First-principles data

ordered Sc<sub>0.8</sub>Ga<sub>0.2</sub>N (C2/m, No. 12) / DFT-PBEsol / E<sub>form</sub> -1.7 eV atom⁻¹